Calculated properties

crystal	symmetry	case	theory	remark	result
AlAgMo3Nb3	R3	point defect v_Ag⁰, cell size N_atoms = 32	r2SCAN+D3(BJ)	-	D(E) averaged from about 0.4 eV below to about 0.4 eV above EF 0.932 states/eV per atom
V3Te2	I4/mmm	point defect Va_Te⁰, cell size N_atoms = 25	DFT-r2SCAN	-	D(E) averaged from about 0.4 eV below to about 0.4 eV above EF 0.723 states/eV per atom
AuNiPt4	P4/mmm	(110) surface plane, 7.8-Å-thick slab	WC	doubtful: it includes the strain energy of another functional's geometry	specific surface energy 2.31 J/m²
BaCuP2O7	P-1	Sr substituting for Ba, 1 in 4	DFT-PBEsol	-	net spin magnetisation per cell 4 μB; maximum spin magnetic moment on a single atom 0.656 μB
FeMnYGe2	-	film, in (100) orientation,, thickness ≈ 8 Å, Cu substituted for the outermost Mn	DFT-PBEsol	-	magnetic moment per atom 0.29 Bohr magnetons per atom
Ga2Se3	C2/m	point defect v_Se⁰ (site 1 of 3), 30-atom supercell, Ga-rich conditions	r2SCAN+D4	-	formation energy 1.46 eV
Cu3TiHf	P4/nmm	-	r2SCAN+SOC	-	D(E) averaged from about 0.4 eV below to about 0.4 eV above EF 0.452 states/eV per atom
Pb2SSe	Fmmm	(100) surface, 10.6 Å film	BEEF-vdW	-	electron affinity (EA) 4.48 eV
ordered Mg0.4Hg0.6Te0.3S0.5Se0.2	C2	-	DFT-r2SCAN	-	conduction-band effective mass 0.10 mₑ
RhRuZrMg	P4mm	point defect Ru_Mg⁰, 32-atom host supercell, chemical potentials taken from the elemental phases	DFT-PBEsol	-	formation energy 1.57 eV
Ba2P7Br	P21/m	-	DFT-PBEsol	-	calculated width of the largest electronic gap close to EF 1.362 eV; calculated electronic gap between occupied and empty levels 1.362 eV
wurtzite-stannite Cu2MgSiSe4	-	point defect C_Si, 1 in every 4 substituted	DFT-r2SCAN	-	substitutional energy 4.10 eV
InGa3AsBi3	Amm2	-	PET-OMat-S (machine-learned potential)	-	mean atomic volume 32.6 A^3/atom
Mo3TiS5Se3	Cm	point defect v_S⁰ (site 4 of 5), cell size N_atoms = 24	GFN1-xTB (tight binding)	doubtful: it relaxed to a cell whose proportions differ from the given one's by over 8%	D(E) averaged from about 0.4 eV below to about 0.4 eV above EF 0.478 states/eV per atom
L10 CuAu	-	point defect Ge_Au, 25% Ge-doped	DFT-HSE06	-	D(E) averaged from about 0.4 eV below to about 0.4 eV above EF 0.243 states/eV per atom
Si3CGe2	C2221	point defect B_C, 1 in every 4 substituted	PET-OMAD-S (machine-learned potential)	-	substitutional energy -0.33 eV
Ba8Sb5Te	I-4	-	DFT-r2SCAN	-	D(E) averaged from about 0.4 eV below to about 0.4 eV above EF 0.755 states/eV per atom
AuLaO	R-3m	(11-20) surface plane, 10.1-Å-thick slab	DFT (LDA)	-	VBM depth below vacuum 4.08 eV
PbGe2Br6	C2/m	sheet, 2 layers	rVV10	-	cleavage energy 0.25 J/m²
Bi2RhY	P4/nmm	(100) surface plane, 4.5-Å-thick slab	DFT-r2SCAN	-	specific surface energy 0.54 J/m²
GaCd2CuS4	Cm	point defect Sn_Ga, 1 in every 4 substituted	DFT-HSE06	doubtful: a missing or small moment may come from starting with too little spin, or none	calculated electronic gap between occupied and empty levels 0.000 eV; net spin magnetisation per cell 0.000 μB; maximum spin magnetic moment on a single atom 0.000 μB
FePd8	I4/mmm	(100) surface, 8.2 Å film	DFT-r2SCAN	-	D(E) averaged from about 0.2 eV below to about 0.2 eV above EF 0.902 states/eV per atom; DOS spin polarization near EF -50.82 %; maximum spin magnetic moment on a single atom 3.633 μB
In6Y2La	P6/mmm	(10-10) surface plane, 22.1-Å-thick slab	DFT-HSE06	doubtful	D(E) averaged from about 0.2 eV below to about 0.2 eV above EF 0.382 states/eV per atom
CoFe2Mn2	R-3m	(0001) surface plane, 9.9-Å-thick slab	DFT-PBEsol	-	calculated band gap 0.00 eV